InSc2B2N5 (P-1) was studied in r2SCAN meta-GGA (remark: doubtful), where its CBM effective mass equals 0.81 mₑ.
Within TM, MgFePdPt (Pmmm) is found to have an electronic density of states near the Fermi level (within about 0.4 eV) of 0.575 states/eV per atom, a spin polarisation of the electronic states near the Fermi level of -56.16 % and a maximum site-projected spin moment of 3.164 Bohr magnetons.
Within HSE06 hybrid DFT, hafnium palladium oxide (HfPd2O6) (P-31m) is found to have a calculated lowest direct bandgap of 2.941 eV, a G_Hill of 109.1 GPa, an E_VRH of 283.4 GPa, a C11 of 395.6 GPa, a C12 of 180.0 GPa and a C13 of 186.2 GPa.
Within r2SCAN+D3(BJ), C10H8Br2Cl2Sb2Pt (P-1) is found to have an atomic volume of 14.5 Å3/atom.
yttrium scandium thallium selenide (YScTl2Se4) (P2/m) was studied in GGA-PBEsol, where its mh* (harmonic average over directions) equals 0.219 mₑ, its G_Hill equals 27.37 GPa, its E_VRH equals 68.78 GPa, its Poisson's ratio (Voigt–Reuss–Hill average) equals 0.256 and its polycrystalline longitudinal elastic wave velocity vl equals 3.519 km/s.
magnesium gallium telluride (MgGa2Te4) (Aem2) was studied in HSE12, where its onset of the high-absorption region (α ≥ 10/μm) equals 2.725 eV, its spectral reflectance at 589 nm equals 26.31 %, its RI at 589 nm equals 3.106, its k at 589 nm equals 0.020, its RI at 193 nm equals 1.913 and its k at 193 nm equals 2.306.
hafnium zirconium molybdenum oxide (HfZrMo4O16) (C2) (+0.5% (001) biaxial strain) was studied in GW (G0W0@r2SCAN), where its calculated lowest direct bandgap equals 4.684 eV and its median optical transition energy E_med equals 8.611 eV.
the Fe-Rh-Ga compound Fe4RhGa5 (P4/mmm) was studied in GGA-PBEsol, where its mass density equals 9.360 g cm⁻³, its average nearest-neighbor distance ⟨dNN⟩ equals 2.483 angstrom, its unit cell dimension a equals 2.888 angstrom, its c-axis length equals 14.35 angstrom and its avg. NN distance at the Rh site (14 neighbors) equals 2.725 angstrom.